First-principles data

crystal & case & functional & remark & maximum zone-center phonon frequency (no LO-TO splitting) [1/cm] & experiment \\
\hline
rutile O$_{2}$Sn & -1.5% [001] uniaxial strain & CHGNet 0.3.0+D3(BJ) (machine-learned potential) & without LO-TO splitting & 605 & unstrained O2Sn (rutile, P42/mnm): highest zone-centre phonon = 782 cm⁻¹ (single crystal, B2g, Raman active) \\